DFT results

We ran harmonic transition-state theory on RPBE//rev-vdW-DF2 on H elimination from adsorbed cyclo[CCHCHCHCH] to cyclo[CCCHCHCH]* and H* on the D0₂₃-ZrAl<sub>3</sub>(110) surface terminated by Al and found that its lg(k<sub>fwd</sub>/s⁻¹) at 200 °C is 0.8, its lg(k<sub>fwd</sub>/s⁻¹) at 300 °C is 2.8, its lg(k<sub>fwd</sub>/s⁻¹) at 400 °C is 4.3 and its lg(k<sub>rev</sub>/s⁻¹) at 300 °C, site-normalised, unit coverages is 4.9.

When the reaction Al(iPr-amd)(CH3)2* → Al(CH3)2* + iPr-amd* on Co(0001) (iPr-amd: N,N'-diisopropylacetamidinate) is calculated with harmonic transition-state theory on RPBE//rev-vdW-DF2 (remark: the barrier may be far too high, as the path may not begin at the reactant's lowest pose; only an estimate, as no saddle converged; the reactant is unbound in this method, so this means little), the lg(k<sub>fwd</sub>/s⁻¹) at 200 °C is -20.1, the lg(k<sub>fwd</sub>/s⁻¹) at 300 °C is -14.9 and the lg(k<sub>fwd</sub>/s⁻¹) at 400 °C is -11.2.

We ran harmonic transition-state theory on r²SCAN+rVV10//rev-vdW-DF2 on the reaction Rh(CH2CHCHCH2)(Cp)* → Rh(Cp)* + CH2CHCHCH2* on Rh(111) precovered with 10.2 O per nm² (1.57 nm² cell) (remark: the same calculation in rev-vdW-DF2 missed its lab check on clean surfaces' barriers; an adsorbate's ring lies on the surface, and has nearly left its metal; DFT didn't follow the whole path; the slab's lower magnetic state isn't used; may be too fast, as any rise to the separated fragments isn't counted) and found that its lg(k<sub>fwd</sub>/s⁻¹) at 200 °C is -3.0, its lg(k<sub>fwd</sub>/s⁻¹) at 300 °C is 0.3 and its lg(k<sub>fwd</sub>/s⁻¹) at 400 °C is 2.6.

When O transfer to the surface (MoOCl<sub>4</sub>* → MoCl<sub>4</sub>* + O*) on the Si-terminated Mo<sub>3</sub>Si(110) slab with a preadsorbed Cl layer of 7.4 atoms nm⁻² (1.35 nm² cell) is calculated with harmonic transition-state theory on rev-vdW-DF2 (remark: this method missed its lab check on clean surfaces' barriers; the layer rearranges into a higher form than its reference, and a lower one may exist; may be too fast, as any rise to the separated fragments isn't counted), the lg(k<sub>fwd</sub>/s⁻¹) at 200 °C is -2.0, the lg(k<sub>fwd</sub>/s⁻¹) at 300 °C is 0.3 and the lg(k<sub>fwd</sub>/s⁻¹) at 400 °C is 1.8.

We ran harmonic transition-state theory on rev-vdW-DF2 on the reaction Ir(acac)* + H* → Ir* + Hacac* on Ir(211) (Hacac: acetylacetone (enol), acac: acetylacetonate) (remark: this method missed its lab check on barriers; the saddle is only one stage's, and another may be higher; DFT didn't follow the whole path) and found that its log10 of the forward rate constant in site⁻¹ s⁻¹ at 200 °C and unit coverages is -0.9, its log10 of the forward rate constant in site⁻¹ s⁻¹ at 300 °C and unit coverages is 1.6, its log10 of the forward rate constant in site⁻¹ s⁻¹ at 400 °C and unit coverages is 3.3 and its lg(k<sub>rev</sub>/s⁻¹) at 300 °C, site-normalised, unit coverages is 6.7.

We ran harmonic transition-state theory on optB88-vdW//rev-vdW-DF2 on the reaction Ru(PhEt)(chd)* → Ru(cyclo[C(CH2CH2)CHCHCHCHCH])(chd)* + H* on Ru(10-15) precovered with 1.2 PhEt per nm² (1.69 nm² cell, PhEt: ethylbenzene, chd: 1,3-cyclohexadiene) (remark: the same calculation in rev-vdW-DF2 missed its lab check on clean surfaces' barriers; an adsorbate's ring lies on the surface, and has nearly left its metal; may be too fast, as any rise to the separated fragments isn't counted) and found that its lg(k<sub>fwd</sub>/s⁻¹) at 200 °C is 1.5, its lg(k<sub>fwd</sub>/s⁻¹) at 300 °C is 3.4 and its lg(k<sub>fwd</sub>/s⁻¹) at 400 °C is 4.7.

We ran harmonic transition-state theory on optB88-vdW//rev-vdW-DF2 on Si<sub>3</sub>H<sub>8</sub>(ads) → SiH<sub>3</sub>SiH<sub>2</sub>SiH<sub>2</sub>(ads) + H(ads) on Si-terminated NiSi<sub>2</sub>(111), PF<sub>3</sub>-precovered at 1.7 nm⁻² (1.15 nm² cell) (remark: the same calculation in rev-vdW-DF2 missed its lab check on clean surfaces' barriers; only an estimate, as no saddle converged) and found that its lg(k<sub>fwd</sub>/s⁻¹) at 200 °C is 4.0, its lg(k<sub>fwd</sub>/s⁻¹) at 300 °C is 5.5, its lg(k<sub>fwd</sub>/s⁻¹) at 400 °C is 6.5 and its log10 of the probability of reaction per impinging gas molecule at 300 °C, provided the layer does not block it is -4.6.

When the reaction Ru(cyclo[CH2CHCHCHCHCH])(CO)3* → Ru(CO)3* + cyclo[CH2CHCHCHCHCH]* on Ru/Si-terminated CsCl-type RuSi(110) is calculated with harmonic transition-state theory on rev-vdW-DF2 (remark: this method missed its lab check on barriers; an adsorbate's ring lies on the surface, and has nearly left its metal; only an estimate, as no saddle converged), the lg(k<sub>fwd</sub>/s⁻¹) at 200 °C is 8.8, the lg(k<sub>fwd</sub>/s⁻¹) at 300 °C is 9.6 and the lg(k<sub>fwd</sub>/s⁻¹) at 400 °C is 10.2.

When SiH<sub>2</sub>I<sub>2</sub>* → SiHI<sub>2</sub>* + H* over Si-terminated tetragonal WSi<sub>2</sub>(112) in the presence of 4.0 N(CH<sub>3</sub>)<sub>2</sub> per nm² (1.24 nm² cell) is calculated with harmonic transition-state theory on RPBE//rev-vdW-DF2 (remark: the barrier may be too low, as DFT didn't follow the whole path; the reactant is unbound in this method, so this means little), the lg(k<sub>fwd</sub>/s⁻¹) at 200 °C is 1.5, the lg(k<sub>fwd</sub>/s⁻¹) at 300 °C is 3.5 and the lg(k<sub>fwd</sub>/s⁻¹) at 400 °C is 4.9.

When the surface reaction CH<sub>2</sub>CN_ads → CHCN_ads + H_ads on HfN(100), Hf/N termination is calculated with harmonic transition-state theory on r²SCAN+rVV10//rev-vdW-DF2 (remark: the same calculation in rev-vdW-DF2 missed its lab check on barriers), the lg(k<sub>fwd</sub>/s⁻¹) at 200 °C is 1.5, the lg(k<sub>fwd</sub>/s⁻¹) at 300 °C is 3.5, the lg(k<sub>fwd</sub>/s⁻¹) at 400 °C is 4.9 and the lg(k<sub>rev</sub>/s⁻¹) at 300 °C, site-normalised, unit coverages is 0.8.

When the reaction Cu(Me-amd)* → Cu(CH3NC(CH3)NCH2)* + H* on Al-terminated θ-CuAl2(001) precovered with 2.7 CH3CH(CH2)CH3 per nm² (1.46 nm² cell, Me-amd: N,N'-dimethylacetamidinate) is calculated with harmonic transition-state theory on RPBE//rev-vdW-DF2 (remark: the surface itself rearranges; the layer rearranges into a higher form than its reference, and a lower one may exist; the search may have missed a lower arrangement of the layer; may be too fast, as any rise to the separated fragments isn't counted), the lg(k<sub>fwd</sub>/s⁻¹) at 200 °C is -1.3, the lg(k<sub>fwd</sub>/s⁻¹) at 300 °C is 1.1, the lg(k<sub>fwd</sub>/s⁻¹) at 400 °C is 2.7 and the log10 of the probability of reaction per impinging gas molecule at 300 °C, provided the layer does not block it is 0.0.

When scission of a ring bond in cyclo[CCHCHCHCHCH]*, yielding CHCHCHCHCCH*, on W(110) is calculated with harmonic transition-state theory on RPBE//rev-vdW-DF2, the lg(k<sub>fwd</sub>/s⁻¹) at 200 °C is 5.8, the lg(k<sub>fwd</sub>/s⁻¹) at 300 °C is 7.1, the lg(k<sub>fwd</sub>/s⁻¹) at 400 °C is 7.9 and the decadic logarithm of the backward rate coefficient in s⁻¹ at 300 °C is -4.9.

We ran harmonic transition-state theory on RPBE//rev-vdW-DF2 on the elementary reaction cyclo[CH(SiI<sub>3</sub>)CHCHCHCH]_ads → cyclo[CH(SiI<sub>2</sub>)CHCHCHCH]_ads + I_ads over Mo/Si-terminated tetragonal-phase MoSi<sub>2</sub>(110) (remark: an earlier saddle may be higher) and found that its lg(k<sub>fwd</sub>/s⁻¹) at 200 °C is 4.5, its lg(k<sub>fwd</sub>/s⁻¹) at 300 °C is 5.7, its lg(k<sub>fwd</sub>/s⁻¹) at 400 °C is 6.6, its lg(k<sub>rev</sub>/s⁻¹) at 300 °C, site-normalised, unit coverages is -1.1 and its log₁₀ of the surface reaction probability per collision from the gas phase at 300 °C is -2.9.

We ran harmonic transition-state theory on RPBE//rev-vdW-DF2 on the step Co(CH<sub>3</sub>CH(CH<sub>3</sub>)NCHCNCH(CH<sub>3</sub>)CH<sub>3</sub>)* → Co* + CH<sub>3</sub>CH(CH<sub>3</sub>)NCHCNCH(CH<sub>3</sub>)CH<sub>3</sub>* on the (110) face of CoSi<sub>2</sub>, Co/Si-terminated (remark: an earlier saddle may be higher) and found that its lg(k<sub>fwd</sub>/s⁻¹) at 200 °C is 10.4, its lg(k<sub>fwd</sub>/s⁻¹) at 300 °C is 10.8, its lg(k<sub>fwd</sub>/s⁻¹) at 400 °C is 11.0 and its lg(k<sub>rev</sub>/s⁻¹) at 300 °C, site-normalised, unit coverages is 6.3.

We ran harmonic transition-state theory on r²SCAN+rVV10//rev-vdW-DF2 on the reaction Al(C2H5)2(acac)* → Al(C2H5)(acac)* + C2H5* on Al/Cu-terminated η2-CuAl(001) (axes b < c < a) (acac: acetylacetonate) (remark: the same calculation in rev-vdW-DF2 missed its lab check on barriers; the saddle has no imaginary mode on a rigid slab) and found that its lg(k<sub>fwd</sub>/s⁻¹) at 200 °C is 7.4, its lg(k<sub>fwd</sub>/s⁻¹) at 300 °C is 8.2, its lg(k<sub>fwd</sub>/s⁻¹) at 400 °C is 8.8, its lg(k<sub>rev</sub>/s⁻¹) at 300 °C, site-normalised, unit coverages is 2.4 and its log₁₀ of the surface reaction probability per collision from the gas phase at 300 °C is 0.0.

We ran harmonic transition-state theory on optB88-vdW//rev-vdW-DF2 on bond scission in Ta(CH<sub>3</sub>OH)(CH<sub>3</sub>O)<sub>3</sub>N* to give Ta(CH<sub>3</sub>O)<sub>3</sub>N* and CH<sub>3</sub>OH* on the N-terminated ε-TaN(10-11) slab (remark: the same calculation in rev-vdW-DF2 missed its lab check on barriers) and found that its lg(k<sub>fwd</sub>/s⁻¹) at 200 °C is 11.8, its lg(k<sub>fwd</sub>/s⁻¹) at 300 °C is 12.3, its lg(k<sub>fwd</sub>/s⁻¹) at 400 °C is 12.6 and its lg(k<sub>rev</sub>/s⁻¹) at 300 °C, site-normalised, unit coverages is 4.0.

When the reaction SiH2Cl2* → SiH2Cl* + Cl* on Si-terminated IrSi(011) (axes b < a < c) precovered with 2.5 CH2CHCH2 per nm² (1.57 nm² cell) is calculated with harmonic transition-state theory on RPBE//rev-vdW-DF2 (remark: DFT didn't follow the whole path; the reactant is unbound in this method, so this means little), the lg(k<sub>fwd</sub>/s⁻¹) at 200 °C is -1.0, the lg(k<sub>fwd</sub>/s⁻¹) at 300 °C is 1.2 and the lg(k<sub>fwd</sub>/s⁻¹) at 400 °C is 2.6.

We ran harmonic transition-state theory on optB88-vdW//rev-vdW-DF2 on the reaction SiH<sub>2</sub>I<sub>2</sub>* → SiH<sub>2</sub>I* + I* on Si-terminated MnP-type RhSi(011) (axes b < a < c) precovered with 10.1 F per nm² (1.58 nm² cell) (remark: the same calculation in rev-vdW-DF2 missed its lab check on clean surfaces' barriers; the surface itself rearranges; the layer rearranges into a lower form than its reference; the layer has a lower arrangement that the search missed; the barrier may be too high, as the path starts above the reactants' lowest state; counts from the reactant's rearranged layer; the top may be too high, as its layer is in a higher form than the reactant's; may include a further rebuilding of the surface) and found that its lg(k<sub>fwd</sub>/s⁻¹) at 200 °C is -22.4, its lg(k<sub>fwd</sub>/s⁻¹) at 300 °C is -16.4 and its lg(k<sub>fwd</sub>/s⁻¹) at 400 °C is -12.2.

We ran harmonic transition-state theory on optB88-vdW//rev-vdW-DF2 on the step H<sub>2</sub>O<sub>2</sub>* + Cl* → OOH* + HCl* on Mo(110) with a preadsorbed Cl coverage of 8.9 nm⁻² (1.12 nm² cell) (remark: the same calculation in rev-vdW-DF2 missed its lab check on clean surfaces' barriers; an adsorbed state may be short-lived; only a state on top of the layer, and a chemisorbed one may have been missed; the saddle has no imaginary mode on a rigid slab; the layer rearranges into a higher form than its reference, and a lower one may exist; may be too fast, as any rise to the separated fragments isn't counted; a reactant or product has no intact minimum) and found that its log10 of the forward rate constant in site⁻¹ s⁻¹ at 200 °C and unit coverages is 5.2, its log10 of the forward rate constant in site⁻¹ s⁻¹ at 300 °C and unit coverages is 6.1 and its log10 of the forward rate constant in site⁻¹ s⁻¹ at 400 °C and unit coverages is 6.8.

We ran harmonic transition-state theory on r²SCAN+rVV10//rev-vdW-DF2 on SiCl<sub>4</sub>(ads) → SiCl<sub>3</sub>(ads) + Cl(ads) over Cl-precovered (6.9 per nm²) Ni/Si-terminated NiSi(111) (1.16 nm² cell) (remark: the same calculation in rev-vdW-DF2 missed its lab check on clean surfaces' barriers; the saddle has no imaginary mode on a rigid slab; the saddle is mainly another motion than the bond's breaking; may be too fast, as any rise to the separated fragments isn't counted) and found that its lg(k<sub>fwd</sub>/s⁻¹) at 200 °C is -11.6, its lg(k<sub>fwd</sub>/s⁻¹) at 300 °C is -7.5, its lg(k<sub>fwd</sub>/s⁻¹) at 400 °C is -4.6 and its log10 of the probability of reaction per impinging gas molecule at 300 °C, provided the layer does not block it is -20.1.

We ran harmonic transition-state theory on rev-vdW-DF2 on the reaction AlCl3F* → AlCl3* + F* on Al/Ru-terminated RuAl(110) (remark: this method missed its lab check on barriers; DFT didn't follow the whole path) and found that its lg(k<sub>fwd</sub>/s⁻¹) at 200 °C is 5.1, its lg(k<sub>fwd</sub>/s⁻¹) at 300 °C is 6.4, its lg(k<sub>fwd</sub>/s⁻¹) at 400 °C is 7.4 and its lg(k<sub>rev</sub>/s⁻¹) at 300 °C, site-normalised, unit coverages is 7.8.

When the splitting of Al(C<sub>2</sub>H<sub>5</sub>)<sub>2</sub>* into Al(C<sub>2</sub>H<sub>5</sub>)* and C<sub>2</sub>H<sub>5</sub>* on the Ni<sub>2</sub>Al<sub>3</sub>(10-11) surface with aluminum as the outermost layer is calculated with harmonic transition-state theory on r²SCAN+rVV10//rev-vdW-DF2 (remark: the same calculation in rev-vdW-DF2 missed its lab check on barriers; the saddle has no imaginary mode on a rigid slab), the lg(k<sub>fwd</sub>/s⁻¹) at 200 °C is 11.6, the lg(k<sub>fwd</sub>/s⁻¹) at 300 °C is 11.7, the lg(k<sub>fwd</sub>/s⁻¹) at 400 °C is 11.8 and the lg(k<sub>rev</sub>/s⁻¹) at 300 °C, site-normalised, unit coverages is 6.3.

We ran harmonic transition-state theory on rev-vdW-DF2 on the reaction Pt(CH3)2(cod)* + O* → Pt(cyclo[CH2CH2CHCHCH2CHCHCH])(CH3)2* + OH* on Pt(111) (cod: 1,5-cyclooctadiene) (remark: this method missed its lab check on barriers) and found that its log10 of the forward rate constant in site⁻¹ s⁻¹ at 200 °C and unit coverages is 3.9, its log10 of the forward rate constant in site⁻¹ s⁻¹ at 300 °C and unit coverages is 5.6 and its log10 of the forward rate constant in site⁻¹ s⁻¹ at 400 °C and unit coverages is 6.8.

When the reaction HfBr2* + H* → HfBr* + HBr* on Si-terminated HfSi(210) (axes b < c < a) is calculated with harmonic transition-state theory on rev-vdW-DF2 (remark: this method missed its lab check on barriers; the saddle is mainly another motion than the bond's breaking), the log10 of the forward rate constant in site⁻¹ s⁻¹ at 200 °C and unit coverages is -14.5, the log10 of the forward rate constant in site⁻¹ s⁻¹ at 300 °C and unit coverages is -9.5, the log10 of the forward rate constant in site⁻¹ s⁻¹ at 400 °C and unit coverages is -6.0 and the lg(k<sub>rev</sub>/s⁻¹) at 300 °C, site-normalised, unit coverages is 11.7.